Ge5SeS4 (C2/m), electrons by HSE06 with spin–orbit coupling => peak τ-scaled power factor σS²/τ at 300 K 11 ×10¹⁰ W/(m K² s), peak τ-scaled power factor σS²/τ at 600 K 38 ×10¹⁰ W/(m K² s), peak τ-scaled power factor σS²/τ at 900 K 74 ×10¹⁰ W/(m K² s)
rhombohedral LuBiO2 (R-3m, No. 166), T/K = 300 by DFT-r2SCAN (remark: metallic, and in good metals electrons carry most of the heat; the lattice part leaves out scattering by electrons, so may be too high) => κL along a 7.5 W m⁻¹ K⁻¹, b-direction phonon thermal conductivity kph 7.5 W m⁻¹ K⁻¹, κL,c 6.8 W m⁻¹ K⁻¹
monoclinic CaScAlSiO6 (P21/c, No. 14), T/K = 600 by DFT-r2SCAN => size of cubic forces relative to harmonic forces in per cent for classical thermal motion 20, percentage contribution of four-phonon processes to the scattering of heat-carrying phonons 15, percent of lattice heat conduction due to interband phonon tunneling 32
monoclinic B8O (Cm, No. 8), T/K = 300 by DFT-r2SCAN => median free path of the heat carriers 410 nm, median phonon group velocity (heat-carrying modes) 8.2 km/s, median lifetime of heat-carrying phonons 45 ps